DFT results

compound  space group  method  ΔE_f [eV/atom]  measured
orthorhombic AgCa2F8Ga  Cmmm  r2SCAN  -3.2  -
tetragonal P2Pt7Y  I4/mmm  r2SCAN  -0.7  -
trigonal Ge7Nb10  P-31m  r2SCAN  -0.5  -
tetragonal HfO6TaV  P42nm  r2SCAN+U  -3.2  -
monoclinic F4FeSn  P21/c  r2SCAN+U  -2.4  -
tetragonal AlCuGaO4  P4122  r2SCAN  -2.1  -
tetragonal Cu2ScTi3  P4mm  r2SCAN  -0.1  -
monoclinic Bi4Ca2Sc3  P21/c  r2SCAN+rVV10  -0.9  -
tetragonal Br6K2Sn  P4/mnc  r2SCAN+rVV10  -1.4  Br6K2Sn (phase not stated): formation enthalpy = -1218 kJ/mol (298 K)
Ga2UBr6  P21/c  r2SCAN+U  -1.1  -
monoclinic S2Sc6Se3Si  C2/m  r2SCAN  -1.8  -
tetragonal SrCrO3  P4/mmm  r2SCAN+U  -2.6  -
C9H8N2S  P43  r2SCAN+rVV10  0.0  -
Mg5CrSe6  C2/m  r2SCAN  -1.3  -
Ba3Pr2UAs6  C2/m  r2SCAN+rVV10  -1.4  -
orthorhombic CuNi2Pd6  Fmmm  r2SCAN  0.0  -
Rb2MgSe2  Ibam  r2SCAN+rVV10  -1.5  -
Er3Ga5O12 garnet  -  r2SCAN  -2.9  -
monoclinic C2FeO6Tl2  C2/m  r2SCAN+U+rVV10  -1.4  -
tetragonal CaGaSc  P4/nmm  r2SCAN  -0.5  -
tetragonal AgCa5Zn4  P4/mmm  r2SCAN  -0.2  -
Tl2MnGeBr6  R-3  r2SCAN+U+rVV10  -0.9  -
monoclinic CrRbS3V  P21/m  r2SCAN  -1.2  -
TlMgNpCl6  P-31c  r2SCAN+U  -2.0  -